Calculated properties

[MACE-MPA-0 (machine-learned potential)] Al₆AsSb₅ (space group Cm): B_0 = 55 GPa
[SevenNet-0 (machine-learned potential)] HfMoCo2Si2 (space group Pmc21): B_0 = 223 GPa
[PET-OMat-S (machine-learned potential)] LiAlCo4Se8 (space group F-43m): B_0 = 71 GPa
[DFT-r2SCAN] YScAlN₃ (space group P3m1): B_0 = 205 GPa